First-principles data

Within r2SCAN, intermetallic VCrAl2 [Fm-3m] is found to have a bulk modulus of 115 GPa.
ZrSn3O8 (zirconium tin oxide) [Pmn21] was studied in Boltzmann equation in r2SCAN, where its share of the lattice thermal conductivity that is tunnelling between modes at 300 K by the Boltzmann equation in r2SCAN equals 5.00 %, its ratio of the best direction's lattice thermal conductivity to the worst's at 300 K by the Boltzmann equation in r2SCAN equals 1.58, its lattice thermal conductivity in its worst direction at 300 K by the Boltzmann equation in r2SCAN equals 21.45 W/(m K), its mean width of the phonons, as a share of their frequency, at 300 K by the Boltzmann equation in r2SCAN equals 1.00 % and its mean lattice thermal conductivity at 300 K by the Boltzmann equation in r2SCAN equals 25.65 W/(m K).